| crystal | case | theory | result |
|---|---|---|---|
| [Co(HSO4)(H2O)5]⁺(aq) | octahedral, quartet, ligand bound by 1 sulfuryl O, protonated at sulfuryl O; ligand, in any protonation state: sulfate | ωB97M-V/SMD//B3LYP-D4 with no outer waters | HOMO energy -10.486 eV; LUMO energy (may be a diffuse state) 0.384 eV; continuum solvation energy -512.5 kJ/mol; dipole moment (about the center of mass) 26.58 D |
| [AgCl2]⁻ in aqueous solution | linear geom., spin mult. 1 | ωB97M-V/SMD//B3LYP-D4 with no outer waters | HOMO energy -9.376 eV; LUMO energy (may be a diffuse state) 0.691 eV; continuum solvation energy -198.8 kJ/mol; dipole moment (about the center of mass) 0.00 D |
| [Ru(OH)(H2O)5]²⁺ dissolved in water | S = 1/2 state in an octahedral environment | ωB97M-V/SMD//B3LYP-D4 with no outer waters | HOMO energy -9.672 eV; LUMO energy (may be a diffuse state) -0.816 eV; continuum solvation energy -991.3 kJ/mol; dipole moment (about the center of mass) 8.97 D |
| [Ru(HO2)(OH)(H2O)4]⁺(aq) | octahedral, doublet, ligand bound by 1 O, protonated at O; ligand, in any protonation state: peroxide | ωB97M-V/SMD//B3LYP-D4 with no outer waters | HOMO energy -8.974 eV; LUMO energy (may be a diffuse state) -0.064 eV; continuum solvation energy -394.0 kJ/mol; dipole moment (about the center of mass) 10.50 D |
| [Ni(C7H5O2)(H2O)5]⁺(aq) | octahedral, triplet, ligand bound by 1 carboxyl O; ligand, in any protonation state: benzoate | ωB97M-V/SMD//B3LYP-D4 with no outer waters | HOMO energy -9.500 eV; LUMO energy (may be a diffuse state) 0.472 eV; continuum solvation energy -347.4 kJ/mol; dipole moment (about the center of mass) 18.36 D |
| [MoO(OH)4]⁻ in aqueous solution | distorted square pyramidal, doublet | ωB97M-V/SMD//B3LYP-D4 with no outer waters | HOMO energy -8.489 eV; LUMO energy (may be a diffuse state) 0.633 eV; continuum solvation energy -274.1 kJ/mol; dipole moment (about the center of mass) 1.46 D |
| [Ti(NH2O)(OH)(H2O)4]²⁺ dissolved in water | distorted pentagonal bipyramidal, singlet, ligand bound by 1 O on N and 1 amine N; ligand, in any protonation state: hydroxylamine | ωB97M-V/SMD//B3LYP-D4 with no outer waters | HOMO energy -11.267 eV; LUMO energy (may be a diffuse state) -0.116 eV; continuum solvation energy -956.2 kJ/mol; dipole moment (about the center of mass) 11.62 D |
| uncharged aqueous species [Ru(NO3)(OH)(H2O)4] | octahedral, singlet, ligand bound by 1 O; ligand, in any protonation state: nitrate | ωB97M-V/SMD//B3LYP-D4 with no outer waters | HOMO energy -7.351 eV; LUMO energy (may be a diffuse state) 0.575 eV; continuum solvation energy -170.5 kJ/mol; dipole moment 8.93 D |
| [Zn(CH4N2O)(H2O)5]²⁺ dissolved in water | octahedral, singlet, ligand bound by 1 carbonyl O; ligand, in any protonation state: urea | ωB97M-V/SMD//B3LYP-D4 with no outer waters | HOMO energy -10.396 eV; LUMO energy (may be a diffuse state) 0.345 eV; continuum solvation energy -841.6 kJ/mol; dipole moment (about the center of mass) 6.50 D |
| aqueous [MoO2(C2O4)2]²⁻ | distorted octahedral, singlet, ligand bound by 4 carboxyl O; ligand, in any protonation state: oxalate | ωB97M-V/SMD//B3LYP-D4 with no outer waters | HOMO energy -10.124 eV; LUMO energy (may be a diffuse state) -0.357 eV; continuum solvation energy -676.3 kJ/mol; dipole moment (about the center of mass) 7.62 D |
| aqueous [Mn(OH)4]²⁻ | tetrahedral, sextet | ωB97M-V/SMD//B3LYP-D4 with no outer waters | HOMO energy -7.702 eV; LUMO energy (may be a diffuse state) 0.874 eV; continuum solvation energy -947.8 kJ/mol; dipole moment (about the center of mass) 4.83 D |
| [In(C3H2O4)(H2O)4]⁺(aq) | octahedral, singlet, ligand bound by 2 carboxyl O; ligand, in any protonation state: malonate | ωB97M-V/SMD//B3LYP-D4 with no outer waters | HOMO energy -10.126 eV; LUMO energy (may be a diffuse state) 0.076 eV; continuum solvation energy -554.2 kJ/mol; dipole moment (about the center of mass) 23.46 D |